We ran r2SCAN on Ba2InF7 [#14] and found that its formation energy per atom is -3.68 eV atom⁻¹.
We ran r2SCAN on SrAlO2F [C2221] and found that its formation energy per atom is -3.50 eV atom⁻¹.
We ran r2SCAN+U on Fe7Mo3O18 [#65] and found that its formation energy per atom is -1.71 eV atom⁻¹.
When Te2SO3 [P1] is calculated with r2SCAN+rVV10, the formation energy per atom is -0.85 eV atom⁻¹.
We ran r2SCAN on Y2O3 [#167] (spin-restricted) and found that its formation energy per atom is -3.82 eV atom⁻¹. As measured, Y2O3 (cubic, Ia-3) has a formation enthalpy of -455.4 kcal/mol (298 K).
When Bi2Fe2O5 [P-3] is calculated with r2SCAN+U+rVV10, the formation energy per atom is -1.38 eV atom⁻¹.
We ran r2SCAN+U on NbW3O8 [Pmmm] and found that its formation energy per atom is -2.19 eV atom⁻¹.
We ran r2SCAN+rVV10 on λ-Ta2O5 and found that its formation energy per atom is -3.10 eV atom⁻¹. In the lab, Ta2O5 (phase not stated) shows a formation enthalpy of -2090 kJ/mol, or -3.094 eV/atom (298 K).
When Sc2Be5C4 [#194] is calculated with r2SCAN, the formation energy per atom is -0.44 eV atom⁻¹.
When LiY2TaS6 [#14] (spin-restricted) is calculated with r2SCAN+rVV10, the formation energy per atom is -1.84 eV atom⁻¹.
When Hf3P2S3 [#12] is calculated with r2SCAN+rVV10, the formation energy per atom is -1.54 eV atom⁻¹.
When CoSbP2 [#71] (spin-restricted) is calculated with r2SCAN, the formation energy per atom is -0.10 eV atom⁻¹.